Simulation summary

At the r²SCAN+rVV10 level, Cs3LaSc2S6 (Cm, #8) shows a mixing enthalpy with respect to R3m CsScS2 and R3m CsLaS2 of 20.60 meV/atom.